Task: estimate the r²SCAN+D3(BJ)-ATM result for In$_{3}$P$_{2}$As [Imm2].
Answer: volume per atom 26.3 A^3/atom